Calculated properties

Calculations on K2NbO3(OH) [Pc] with PBE0 yield an average volume per atom of 14 A^3/atom.
With DFT-PBEsol, we obtain for BaTl3Ge [I4mm] a density ρ of 9.15 g/cm^3 and an electronic density of states at the Fermi level N(E_F) of 0.34 per eV per atom.
With DFT-r2SCAN, we obtain for thortveitite (Sc2Si2O7) [C2/m] a net spin moment of 0.0 Bohr magnetons per atom.
Calculations on BiNi3S3 [C2] with DFT-r2SCAN yield an RMS Fermi velocity v_F,rms of 2.35 10⁵ m/s and an ω_p,mid/ω_p,min of 1.7.
With r²SCAN, static, by perturbation theory, we obtain for LaAg2AlS4 [I-42m] a static Kurtz–Perry effective NLO coefficient d_KP of 10.11 pm/V and a maximum static SHG coefficient for parallel polarizations of 13.81 pm/V.
With optB86b-vdW, we obtain for TaNbSe2Cl2 [P3m1] a formation energy from the elements of -1.2 eV atom⁻¹.
With DFT-r2SCAN, we obtain for ScNiSn [Pnma] a net spin moment of 0.0 Bohr magnetons per atom.
Calculations on Re4Tc [Cmcm] with DFT-r2SCAN yield an average volume per atom of 15 A^3/atom.
Calculations on KNaSe3 [Cmc21] with r²SCAN+rVV10 yield a density ρ of 3.67 g/cm^3, an energy above the lowest-energy combination of other phases of 17 meV atom⁻¹ and a cohesive energy E_c of 2.89 eV atom⁻¹.
With DFT-HSE06, we obtain for inverse spinel MgGa2O4 [Imma] a net spin moment of 0.0 Bohr magnetons per atom.
With DFT-r2SCAN, we obtain for chalcopyrite LiInTe2 [I-42d] a hydrostatic piezoelectric coefficient d_h of 0.0 pC/N, a largest shear component of the piezoelectric tensor d_ij of 3.2 pC/N and a max. thickness-shear k² of 0.2 %.
With r²SCAN+rVV10, for one domain at 0 K, we obtain for ZnCl2 [R3] an unsigned longitudinal piezoelectric modulus d in the c direction of 6.1 pC/N.
Calculations on Zr2RhIrBi2 [P-4m2] with r²SCAN+D4 yield an electron effective mass m* of 0.35 m_0.
With DD-RSH-CAM with spin-orbit coupling, we obtain for KAg2PS4 [I-42m] a calculated smallest vertical gap relative to the band gap E_g, both from DD-RSH-CAM of 0.38 eV.
Calculations on Sr4Ga3Al3O12Te [P-43n] with DFT-r2SCAN yield a net spin moment of 0.0 Bohr magnetons per atom.
Calculations on Li2BaGeS4 [I-42m] with r²SCAN+rVV10 yield a dn_avg/dP of 13.94 10⁻³ per GPa, a largest stress-optical coefficient of 8.17 per TPa, a largest longitudinal-mode acousto-optic figure of merit of 8.42 10⁻¹⁵ s³/kg and a highest value of the Brillouin figure n⁷p²/(ρv) of 325 10⁻⁹ m² s/kg.